Calculated properties

[transition-state theory on r2SCAN+rVV10] H/Ge(110) at a coverage of one H on every top-layer Ge atom, etch step (*Ge)(*GeH)2Ge(OCH3) + HCl(g) → (*Ge)(*GeH)GeCl(OCH3) + *GeH2 (HCl breaking the Ge-Ge chain bond), 1.36 nm² cell (remark: this method missed its lab check on barriers): log₁₀ of the barrier-crossing rate (s⁻¹ per free site) from the gas phase at 25 °C and 1 Torr = -21.3, log₁₀ of the barrier-crossing rate (s⁻¹ per free site) from the gas phase at 250 °C and 1 Torr = -10.9, log₁₀ of the barrier-crossing rate (s⁻¹ per free site) from the gas phase at 600 °C and 1 Torr = -5.2, log₁₀[k(25 °C)/s⁻¹] for reaction from the adsorbed complex = -17.3, log₁₀[k(250 °C)/s⁻¹] for reaction from the adsorbed complex = -4.3, log₁₀[k(600 °C)/s⁻¹] for reaction from the adsorbed complex = 2.6